At the DFT (r2SCAN) level, tetragonal Sc₃CuZn₂ [P4/mmm] shows a magnetic moment of 0.00 μ_B/atom. According to DFT (r2SCAN), FrEuF3 [Pm-3m] has a magnetic moment of 1.40 μ_B/atom. At the r²SCAN+rVV10 level, TlGdS2 [P63/mmc] shows a magnetic moment of 0.00 μ_B/atom. At the DFT (r2SCAN) level, monoclinic CaPdF₄ [P2₁/c] shows a magnetic moment of 0.00 μ_B/atom. According to DFT (r2SCAN), V2RuPt2 [C2/m] has a magnetic moment of 0.00 μ_B/atom. At the DFT (r2SCAN) level, cubic ZrSi₆₄ [P4̄3m] shows a magnetic moment of 0.03 μ_B/atom. According to DFT (r2SCAN), orthorhombic BaVSe₂S [Amm2] has a magnetic moment of 0.20 μ_B/atom. At the DFT (r2SCAN) level, orthorhombic K₃CrH₇ [Fmm2] shows a magnetic moment of 0.00 μ_B/atom. According to r²SCAN+U, monoclinic KFeGe₂O₆ [C2/c] has a magnetic moment of 0.00 μ_B/atom. According to r²SCAN+U, Li2PuMo2O10 [P-1] has a magnetic moment of 0.13 μ_B/atom. At the DFT (r2SCAN) level, cubic TiNbMn₂ [Fm3̄m] shows a magnetic moment of 0.15 μ_B/atom. At the DFT (r2SCAN) level, hexagonal Ti₆NiIn₂ [P6̄2m] shows a magnetic moment of 0.00 μ_B/atom. According to DFT (r2SCAN), orthorhombic Y₅CoIn₂ [Pbam] has a magnetic moment of 0.00 μ_B/atom. At the DFT (r2SCAN) level, monoclinic Cu₄MnSi₂S₇ [C2] shows a magnetic moment of 0.00 μ_B/atom. At the DFT (r2SCAN) level, tetragonal Cu₂ScO₄ [I4₁/a] shows a magnetic moment of 0.00 μ_B/atom. At the r²SCAN+U level, tetragonal CaBiFe₂O₆ [I4mm] shows a magnetic moment of 0.00 μ_B/atom. According to r²SCAN+U+rVV10, tetragonal Tl₄MnBr₆ [P4/mnc] has a magnetic moment of 0.00 μ_B/atom. At the DFT (r2SCAN) level, CuZnSnO4 [Imma] shows a magnetic moment of 0.00 μ_B/atom. According to r²SCAN+U, monoclinic CuZn₂WO₆ [P2₁/c] has a magnetic moment of 0.00 μ_B/atom. At the DFT (r2SCAN) level, hexagonal ZrTiGa [P6₃/mmc] shows a magnetic moment of 0.00 μ_B/atom. At the DFT (r2SCAN) level, monoclinic Sc₄CoRh [C2/c] shows a magnetic moment of 0.00 μ_B/atom. According to DFT (r2SCAN), tetragonal V₄FeRu [P4/mmm] has a magnetic moment of 0.06 μ_B/atom. At the DFT (r2SCAN) level, orthorhombic LiMg₂HgF₈ [Cmmm] shows a magnetic moment of 0.00 μ_B/atom. At the DFT (r2SCAN) level, triclinic Ca₄CrN₄ [P1̄] shows a magnetic moment of 0.00 μ_B/atom. At the DFT (r2SCAN) level, monoclinic InTi₅S₈ [C2/m] shows a magnetic moment of 0.00 μ_B/atom. According to DFT (r2SCAN), monoclinic PbCuIrO₅ [C2/c] has a magnetic moment of 0.00 μ_B/atom. At the DFT (r2SCAN) level, trigonal Ti₂Co₃In [P3̄m1] shows a magnetic moment of 0.33 μ_B/atom. According to DFT (r2SCAN), Li3Ca2YbPb3 [P-6m2] has a magnetic moment of 0.00 μ_B/atom. At the DFT (r2SCAN) level, Nb2Co2Ga [P4/mbm] shows a magnetic moment of 0.00 μ_B/atom. According to r²SCAN+U, Na3Mg2CoO6 [C2/m] has a magnetic moment of 0.00 μ_B/atom. At the DFT (r2SCAN) level, orthorhombic NiPt₅Al₂ [Pbam] shows a magnetic moment of 0.17 μ_B/atom. At the r²SCAN+U+rVV10 level, Na2AgMnBr6 [P1] shows a magnetic moment of 0.40 μ_B/atom.